Computed values

- Sr-In compound SrIn3 (Cmcm): r²SCAN distance between nearest indium atoms 3.11 Å, distance between the nearest strontium and indium atoms 3.45 Å
- Sc2SbTe (R3m): r2SCAN+rVV10 bulk modulus K 69 GPa
- PuBr2F4 (P-1): r2SCAN+rVV10 volume per atom 20.8 Å3/atom
- TlMo6S8 (R-3): r²SCAN imaginary part of the dielectric constant due to interband transitions at 0.5 eV 23, imaginary part of the dielectric constant due to interband transitions at 0.75 eV 10, imaginary part of the dielectric constant due to interband transitions at 1 eV 6.3, imaginary part of the dielectric constant due to interband transitions at 1.25 eV 3.0, imaginary part of the dielectric constant due to interband transitions at 1.5 eV 1.9, imaginary part of the dielectric constant due to interband transitions at 2 eV 9.3
- TiFe6Ge6 (titanium iron germanide) (P6/mmm): r²SCAN zz component of the Ti electric-field-gradient tensor in its principal axis system -3.59 ×10²¹ V/m², asymmetry parameter η of the Ti EFG tensor 0.00, modulus of the titanium nuclear quadrupole coupling e²Qq/h 21.4 MHz, highest pure quadrupole resonance frequency of titanium 4.59 MHz, zz component of the Fe electric-field-gradient tensor in its principal axis system -3.57 ×10²¹ V/m², asymmetry parameter η of the Fe EFG tensor 0.73
- Hf2VAuN (hafnium vanadium gold nitride) (P4/mmm): r²SCAN distance between the nearest vanadium and nitrogen atoms 2.02 Å, distance between the nearest hafnium and nitrogen atoms 2.19 Å, distance between the nearest hafnium and gold atoms 2.98 Å
- YPoBr (Pmmn): r2SCAN + SOC spin splitting ΔEVB 0.00 meV, valence-band spin-splitting strength αv 0.00 eV Å, CB spin splitting 0.00 meV, spin-splitting coefficient αCB 0.00 eV Å
- Ba2ScTaS6 (barium scandium tantalum sulfide) (R-3m): r²SCAN average net Bader charge per Ba atom 1.58 e, average net Bader charge per Sc atom 1.83 e, average net Bader charge per Ta atom 2.25 e, average net Bader charge per S atom -1.21 e
- La2NTe (Cccm): r2SCAN+rVV10 electron mass parallel to the a-axis 0.47 m0, conduction-band effective mass along c 0.82 m0, effective electron mass in the b direction 1.5 m0
- Rb2SiAs2 (Ibam): r2SCAN+rVV10 conduction-band effective mass along c 0.41 m0, electron mass parallel to the a-axis 0.84 m0, effective electron mass in the b direction 2.5 m0
- Ni-Bi compound Ni3Bi2 (Ibam): r²SCAN resistivity–mean free path product along the worst axis 37.0 ×10⁻¹⁶ Ω m²
- Er3Fe4Ge4 (erbium iron germanide) (Immm): r²SCAN net non-4f magnetic moment 0.00 μB per formula unit